DFT results

Q: What does r²SCAN give for an O atom (bonded to 1 In, 2 Ga and 1 Zn; 3.65 Å from the defect) at interstitial H (charge +1; as a hydroxyl; nearest metals In at 2.4 Å, In at 2.6 Å, Ga at 2.9 Å, In at 3.0 Å and Ga at 3.1 Å) in a-InGaZnO4 (remark: not checked against measurements; a learned potential made the glass; without the cell's charged background, about 0.2 eV higher per unit of positive charge; with the core hole its sign may differ)?
A: The initial-state O 1s binding energy relative to the average for oxygen in the defect-free film is 0.41 eV and the initial-state O 1s core-level binding energy shift relative to the same atom in the defect-free structure is 0.13 eV.

Q: What does r²SCAN give for an O atom (bonded to 1 Ga and 2 Zn; to 1 Ga and 3 Zn without the defect; 2.96 Å from the defect) at an O vacancy holding one H (charge +1; as H on metal; the missing O was bonded to 4 Zn; nearest metals Zn at 1.8 Å, Zn at 2.0 Å, Zn at 2.5 Å, Zn at 3.0 Å and Ga at 3.0 Å) in amorphous Ga-Zn oxide (Ga:Zn = 1:2) (remark: not checked against measurements; a learned potential made the glass; without the cell's charged background, about 0.2 eV higher per unit of positive charge; with the core hole its sign may differ)?
A: The initial-state O 1s binding energy relative to the average for oxygen in the defect-free film is -0.52 eV and the initial-state O 1s core-level binding energy shift relative to the same atom in the defect-free structure is -0.53 eV.

Task: estimate the r²SCAN result for an O atom (bonded to 4 In; 3.45 Å from the defect) at interstitial H (charge -1; as a hydroxyl; nearest metals In at 2.7 Å, In at 2.9 Å, In at 2.9 Å, In at 3.0 Å and In at 3.2 Å) in amorphous In2O3 (remark: not checked against measurements; a learned potential made the glass; the structure isn't a minimum in HSE06; it may ionize in a larger cell; metals trap two of the electrons, and in HSE06 such forms are almost never as stable as charge +1; includes a lasting rearrangement of the glass; without the cell's charged background, about 0.2 eV higher per unit of positive charge; with the core hole its sign may differ).
Answer: initial-state O 1s binding energy relative to the average for oxygen in the defect-free film -0.10 eV and initial-state O 1s core-level binding energy shift relative to the same atom in the defect-free structure -0.22 eV

Q: What does r²SCAN give for an O atom (of a hydroxyl; neighbours Zn at 2.04 Å (which has 4 O), In at 2.17 Å (4 O), In at 2.35 Å (6 O); H at 1.004 Å; 1.0 Å from the defect) at an O vacancy holding two H (charge +2; as one H on metal and a hydroxyl; the missing O was bonded to 2 In and 2 Zn; nearest metals Zn at 2.0 Å, In at 2.1 Å, In at 2.6 Å, Zn at 3.0 Å and Zn at 3.0 Å) in non-crystalline In-Zn oxide of metal composition In:Zn = 1:2 (remark: not checked against measurements; a learned potential made the glass; without the cell's charged background, about 0.2 eV higher per unit of positive charge; with the core hole its sign may differ)?
A: The initial-state O 1s binding energy relative to the average for oxygen in the defect-free film is 1.02 eV and the initial-state O 1s core-level binding energy shift relative to the same atom in the defect-free structure is 1.17 eV.

Task: estimate the r²SCAN result for an O atom (bonded to 1 In and 2 Ga; 3.19 Å from the defect) at an O vacancy (charge +2; the missing O was bonded to 2 In and 1 Ga; nearest metals In at 2.0 Å, In at 2.4 Å, Ga at 2.6 Å, Ga at 3.0 Å and Ga at 3.4 Å) in amorphous 3:2:1 indium-gallium-zinc oxide (remark: not checked against measurements; a learned potential made the glass; without the cell's charged background, about 0.2 eV higher per unit of positive charge; with the core hole its sign may differ).
Answer: initial-state O 1s binding energy relative to the average for oxygen in the defect-free film 0.70 eV and initial-state O 1s core-level binding energy shift relative to the same atom in the defect-free structure -0.06 eV

Task: estimate the r²SCAN result for an O atom (bonded to 2 In, 1 Ga and 1 Zn; 3.76 Å from the defect) at an O vacancy holding one H (charge +1; as H on metal; the missing O was bonded to 3 In and 1 Ga; nearest metals In at 2.0 Å, In at 2.2 Å, In at 2.3 Å, Ga at 2.8 Å and Zn at 3.2 Å) in amorphous 3:1:2 indium-gallium-zinc oxide (remark: not checked against measurements; a learned potential made the glass; without the cell's charged background, about 0.2 eV higher per unit of positive charge; with the core hole its sign may differ).
Answer: initial-state O 1s binding energy relative to the average for oxygen in the defect-free film -0.18 eV and initial-state O 1s core-level binding energy shift relative to the same atom in the defect-free structure 0.00 eV

Task: estimate the r²SCAN result for an O atom (neighbours Ga at 1.83 Å (which has 4 O), Zn at 2.11 Å (5 O), In at 2.18 Å (5 O), In at 2.32 Å (5 O); 3.04 Å from the defect) at an O vacancy holding one H (charge -1; as H on metal; the missing O was bonded to 2 In and 1 Zn; nearest metals In at 1.7 Å, In at 2.1 Å, Zn at 2.1 Å, In at 3.4 Å and In at 3.5 Å) in amorphous 4:2:3 indium-gallium-zinc oxide (remark: not checked against measurements; a learned potential made the glass; metals trap two of the electrons, and in HSE06 such forms are almost never as stable as charge +1; without the cell's charged background, about 0.2 eV higher per unit of positive charge; with the core hole its sign may differ).
Answer: initial-state O 1s binding energy relative to the average for oxygen in the defect-free film -0.16 eV and initial-state O 1s core-level binding energy shift relative to the same atom in the defect-free structure 0.51 eV

Task: estimate the r²SCAN result for an O atom (bonded to 3 In and 1 Ga; 2.52 Å from the defect) at interstitial H (charge -1; as H on metal; nearest metals Zn at 1.8 Å, In at 1.8 Å, In at 2.8 Å, Ga at 2.9 Å and In at 3.0 Å) in amorphous In-Ga-Zn oxide (In:Ga:Zn = 4:1:1) (remark: not checked against measurements; a learned potential made the glass; usually not the lowest form at this charge; without the cell's charged background, about 0.2 eV higher per unit of positive charge; with the core hole its sign may differ).
Answer: initial-state O 1s binding energy relative to the average for oxygen in the defect-free film 0.65 eV and initial-state O 1s core-level binding energy shift relative to the same atom in the defect-free structure -0.10 eV

Q: What does r²SCAN give for an O atom (of a hydroxyl; neighbours Zn at 1.96 Å (which has 4 O), Zn at 2.03 Å (4 O), In at 2.46 Å (4 O); H at 0.976 Å; 0.98 Å from the defect) at interstitial H (charge -1; as a hydroxyl; nearest metals Zn at 2.3 Å, Zn at 2.4 Å, Zn at 2.4 Å, Zn at 2.5 Å and In at 2.8 Å) in non-crystalline In-Zn oxide of metal composition In:Zn = 1:5 (remark: not checked against measurements; a learned potential made the glass; it may ionize in a larger cell; metals trap two of the electrons, and in HSE06 such forms are almost never as stable as charge +1; without the cell's charged background, about 0.2 eV higher per unit of positive charge; with the core hole its sign may differ)?
A: The initial-state O 1s binding energy relative to the average for oxygen in the defect-free film is 0.54 eV and the initial-state O 1s core-level binding energy shift relative to the same atom in the defect-free structure is -0.04 eV.

Task: estimate the r²SCAN result for an O atom (bonded to 3 In; 3.92 Å from the defect) at an O vacancy (charge 0; the missing O was bonded to 4 In; nearest metals In at 1.9 Å, In at 2.1 Å, In at 2.3 Å, In at 3.0 Å and Ga at 3.2 Å) in non-crystalline In-Ga oxide of metal composition In:Ga = 3:1 (remark: not checked against measurements; a learned potential made the glass; it may ionize in a larger cell; with the core hole its sign may differ).
Answer: initial-state O 1s binding energy relative to the average for oxygen in the defect-free film -0.20 eV and initial-state O 1s core-level binding energy shift relative to the same atom in the defect-free structure -0.09 eV

Task: estimate the r²SCAN result for an O atom (of a hydroxyl; neighbours Ga at 1.87 Å (which has 4 O), Ga at 2.22 Å (4 O), In at 2.36 Å (6 O); H at 0.987 Å; 0.99 Å from the defect) at interstitial H (charge -1; as a hydroxyl; nearest metals Ga at 2.4 Å, Ga at 2.5 Å, In at 2.7 Å, In at 2.7 Å and Ga at 2.7 Å) in amorphous In-Ga oxide (In:Ga = 1:1) (remark: not checked against measurements; a learned potential made the glass; metals trap two of the electrons, and in HSE06 such forms are almost never as stable as charge +1; includes a lasting rearrangement of the glass; without the cell's charged background, about 0.2 eV higher per unit of positive charge; with the core hole its sign may differ).
Answer: initial-state O 1s binding energy relative to the average for oxygen in the defect-free film 1.07 eV and initial-state O 1s core-level binding energy shift relative to the same atom in the defect-free structure 0.53 eV

Q: What does r²SCAN give for an O atom (bonded to 3 Ga; 3.48 Å from the defect) at interstitial H (charge -1; as H on metal; nearest metals Ga at 1.7 Å, Zn at 1.7 Å, Ga at 2.5 Å, Zn at 2.7 Å and Ga at 3.0 Å) in amorphous 1:2:1 indium-gallium-zinc oxide (remark: not checked against measurements; a learned potential made the glass; usually not the lowest form at this charge; includes a lasting rearrangement of the glass; without the cell's charged background, about 0.2 eV higher per unit of positive charge; with the core hole its sign may differ)?
A: The initial-state O 1s binding energy relative to the average for oxygen in the defect-free film is -0.06 eV and the initial-state O 1s core-level binding energy shift relative to the same atom in the defect-free structure is 0.07 eV.

Task: estimate the r²SCAN result for an O atom (bonded to 2 In and 2 Zn; 3.23 Å from the defect) at an O vacancy holding two H (charge 0; as two H on metals; the missing O was bonded to 2 In and 2 Zn; nearest metals Zn at 2.0 Å, In at 2.1 Å, In at 2.2 Å, Zn at 2.5 Å and Zn at 3.4 Å) in amorphous In-Ga-Zn oxide (In:Ga:Zn = 2:1:1) (remark: not checked against measurements; a learned potential made the glass; with the core hole its sign may differ).
Answer: initial-state O 1s binding energy relative to the average for oxygen in the defect-free film 0.06 eV and initial-state O 1s core-level binding energy shift relative to the same atom in the defect-free structure 0.17 eV

Q: What does r²SCAN give for an O atom (bonded to 2 In, 1 Ga and 1 Zn; 3.00 Å from the defect) at an O vacancy holding two H (charge 0; as two H on metals; the missing O was bonded to 1 In and 2 Ga; nearest metals Ga at 1.8 Å, In at 2.1 Å, Ga at 2.5 Å, Zn at 3.3 Å and Ga at 3.4 Å) in amorphous 2:3:1 indium-gallium-zinc oxide (remark: not checked against measurements; a learned potential made the glass; with the core hole its sign may differ)?
A: The initial-state O 1s binding energy relative to the average for oxygen in the defect-free film is 0.44 eV and the initial-state O 1s core-level binding energy shift relative to the same atom in the defect-free structure is -0.10 eV.

Task: estimate the r²SCAN result for an O atom (bonded to 4 In; 3.93 Å from the defect) at interstitial H (charge +1; as a hydroxyl; nearest metals In at 2.6 Å, Zn at 2.6 Å, In at 2.6 Å, In at 2.6 Å and In at 2.7 Å) in amorphous 5:1:3 indium-gallium-zinc oxide (remark: not checked against measurements; a learned potential made the glass; without the cell's charged background, about 0.2 eV higher per unit of positive charge; with the core hole its sign may differ).
Answer: initial-state O 1s binding energy relative to the average for oxygen in the defect-free film -0.05 eV and initial-state O 1s core-level binding energy shift relative to the same atom in the defect-free structure 0.11 eV

Task: estimate the r²SCAN result for an O atom (bonded to 4 In; 2.40 Å from the defect) at interstitial H (charge +1; as a hydroxyl; nearest metals In at 2.5 Å, In at 2.6 Å, Ga at 2.6 Å, In at 2.6 Å and In at 2.7 Å) in amorphous In-Ga oxide (In:Ga = 2:1) (remark: not checked against measurements; a learned potential made the glass; without the cell's charged background, about 0.2 eV higher per unit of positive charge; with the core hole its sign may differ).
Answer: initial-state O 1s binding energy relative to the average for oxygen in the defect-free film -0.30 eV and initial-state O 1s core-level binding energy shift relative to the same atom in the defect-free structure 0.28 eV